DFT results

formula, space group, method, density of states N(E) averaged over approximately EF ± 0.4 eV [states/eV per atom]
GeSi3C3Sn, Pmm2, GGA-PBEsol, 0.106